{"formula": "beta-MoB2", "sg": "R-3m", "xc": "r2SCAN", "intermediate-to-maximum principal plasma frequency ratio": 0.75, "flat-surface solar absorptance [%]": 43, "light transmittance τ_v of a layer of thickness 10 nm under daylight illumination [%]": 28, "negative of the ratio of the real to the imaginary part of the permittivity at 350 nm": 0.00, "reflectance at 350 nm [%]": 41, "absolute reflectance anisotropy between polarizations at 350 nm [points]": 17}
{"formula": "Br2 S1 Th2", "sg": "R-3m", "xc": "r2SCAN+rVV10", "intermediate-to-maximum principal plasma frequency ratio": 1, "flat-surface solar absorptance [%]": 51, "light transmittance τ_v of a layer of thickness 10 nm under daylight illumination [%]": 58, "negative of the ratio of the real to the imaginary part of the permittivity at 633 nm": 0.15, "reflectance at 633 nm [%]": 49, "absolute reflectance anisotropy between polarizations at 633 nm [points]": 2}